A (101) slab of AgGaSeS in I2<sub>1</sub>2<sub>1</sub>2<sub>1</sub> (outermost layer Ag, subsurface S, from the bulk band edges) was studied in HSE06 hybrid DFT, where its electron affinity (EA) equals 4.22 eV.
A (10-11) slab of Zr<sub>2</sub>Co<sub>3</sub>Sn<sub>2</sub> in R3m (outermost layer a half-occupied layer of Sn, subsurface Co, Zr, Co, Sn and Co) was studied in r2SCAN meta-GGA, where its E<sub>vac</sub> − E<sub>F</sub> equals 4.01 eV.